Calculated properties

Crystal; Space group; System; Functional; Result
In₂Sc₃YN₆; P3̄m1, trigonal; V_N× defect (next to 3 In and 3 Y), pure-element reservoirs, 36-atom supercell; r2SCAN+rVV10; energy of formation 3.19 eV
MgLa2Ir3Ge4; P-4m2; -; BEEF-vdW; electronic density of states near the Fermi level (within about 0.4 eV) 0.612 states/eV per atom
ordered Cd₀.₂Hg₀.₈Se₀.₂Te₀.₈; Imm2, orthorhombic; -; Stillinger-Weber (force field); mean atomic volume 32.6 Å^3/atom
CoPtNi5; R3m; (11-20) surface, 5.1 Å film; DFT-PBEsol; work function 4.73 eV